Calculations on a Mn dopant on a Si site in 4H-silicon carbide (1×10²⁰ defects per cm³ on Si k sites of the 4H polytype, -2 charge state, 5 unpaired electrons each, excluding scattering by free carriers) with HSE06 (partly with r2SCAN force constants) + T-matrix and Boltzmann transport (remark: the same calculation in r2SCAN missed its lab check on dopants that give free carriers; the defect's scattering is probably a little low; leaves out scattering by the defect's spin or reorientation) yield a ⟨τph-def⁻¹⟩ at 2 THz of 0.21 ns⁻¹, a ⟨τph-def⁻¹⟩ at 3 THz of 1.5 ns⁻¹, a ⟨τph-def⁻¹⟩ at 4 THz of 10 ns⁻¹, a ⟨τph-def⁻¹⟩ at 6 THz of 310 ns⁻¹, a ⟨τph-def⁻¹⟩ at 8 THz of 87 ns⁻¹ and a ⟨τph-def⁻¹⟩ at 12 THz of 97 ns⁻¹.